Simulation summary

Compound; Space group; System; experimental value; Theory; Remark; ΔE_f [eV]
cubic Ag2O; Pn-3m; neutral Ag vacancy, 24-atom cell, O-rich; -; r2SCAN+D4; -; 0.8
Ge₃Si₅; Cm, monoclinic; neutral silicon vacancy (site 1 of 5), supercell of 32 atoms, under silicon-rich conditions; -; PBEsol; -; 3.4
Mg; R-3m, rhombohedral; neutral vacancy (site 1 of 2), vs. pure elements, 27 atoms/cell; -; PBE; -; 0.9
Ga2AlAs3; Cm; neutral As-on-Ga antisite, under -1% of biaxial strain in the (001) plane, 30-atom cell, from the pure elements; -; PET-OMat-S (machine-learned potential); -; 2.0
K₂GeF₆; P-3, trigonal; neutral interstitial fluorine, vs. pure elements, 27 atoms/cell; -; LDA; doubtful: it includes the strain energy of another functional's geometry; 0.7
Ti₃Se₄Te₂; P-3m1, trigonal; neutral titanium vacancy (next to 6 Te), vs. pure elements, 36 atoms/cell; -; PET-OMat-S (machine-learned potential); doubtful: it includes the strain energy of another functional's geometry; 3.0
R8 Si; R-3; neutral Si vacancy (site 1 of 2), 32-atom cell, from the pure elements; -; PBE; -; 2.4
CuSe₂; Pnnm, orthorhombic; neutral hydrogen at an interstitial site, supercell of 24 atoms, under selenium-rich conditions; -; PBE; doubtful: it includes the strain energy of another functional's geometry; 0.8
Mn2GaAl2Ge; P4mm; neutral Mn vacancy, 24-atom cell, from the pure elements; -; MACE-MPA-0 (machine-learned potential); -; 1.2
NaLiNb2O6; R3; neutral O vacancy (4-fold site), 40-atom cell, from the pure elements; -; PBEsol; -; 5.9
zincblende SiGe; -; neutral germanium vacancy, supercell of 32 atoms, under germanium-rich conditions; -; WC; doubtful: it includes the strain energy of another functional's geometry; 3.6
Cd₂SeS; P-4m2, tetragonal; neutral selenium vacancy (site 2 of 2), vs. pure elements, 24 atoms/cell; -; MS2; doubtful: it includes the strain energy of another functional's geometry; 2.4
Si₄GeC₃; P-43m, cubic; neutral interstitial carbon, vs. pure elements, 32 atoms/cell; -; LDA; doubtful: it includes the strain energy of another functional's geometry; 1.8
NbTiB₂; Amm2, orthorhombic; neutral interstitial boron, vs. pure elements, 28 atoms/cell; -; rev-vdW-DF2; doubtful: it includes the strain energy of another functional's geometry; 2.1
1T-PtSe₂; -; neutral selenium vacancy, supercell of 27 atoms, under platinum-rich conditions; -; LAK; doubtful: it includes the strain energy of another functional's geometry; 0.7
ZrPtS2Se2; P3m1; neutral Se-on-Pt antisite, 24-atom cell, from the pure elements; -; PET-OMat-S (machine-learned potential); doubtful: it includes the strain energy of another functional's geometry; 2.0
hexagonal-diamond Ge; -; neutral vacancy, vs. pure elements, 36 atoms/cell; Ge (Fd-3m): vacancy formation energy = 2 eV (quenching); optB86b-vdW; doubtful: it includes the strain energy of another functional's geometry; 1.5
SnGeO2; P4/nmm; neutral Ge-on-Sn antisite, 32-atom cell, from the pure elements; -; PET-OMat-S (machine-learned potential); doubtful: it includes the strain energy of another functional's geometry; 0.3
ZnHgBa₂O₄; P4/mmm, tetragonal; neutral mercury vacancy, biaxially strained by +2% in the (001) plane (ordered-cell indices), supercell of 32 atoms, chemical potentials of the pure elements; -; PBE; -; 1.5
K₂PO₃F; Pnma, orthorhombic; neutral potassium vacancy (8-fold site), vs. pure elements, 28 atoms/cell; -; AM05; -; 4.9
TiGeSi; F222; neutral Ti vacancy (next to 6 Ge and 4 Si), 36-atom cell, from the pure elements; -; PET-MAD-S 1.6 (machine-learned potential); -; 3.5
Al₃Ti; C2/m, monoclinic; neutral titanium-on-aluminum antisite defect (next to 7 Al and 5 Ti), supercell of 24 atoms, under titanium-rich conditions; -; PBEsol; -; -0.3
Ni₂PdPtSi₄; Pm, monoclinic; neutral silicon-on-platinum antisite defect, vs. pure elements, 32 atoms/cell; -; PET-OMat-S (machine-learned potential); -; 2.7
In₃PAs₂; P3m1, trigonal; neutral phosphorus-on-arsenic antisite defect (site 1 of 2), vs. pure elements, 24 atoms/cell; -; SevenNet-l3i5+D3(BJ) (machine-learned potential); -; -0.1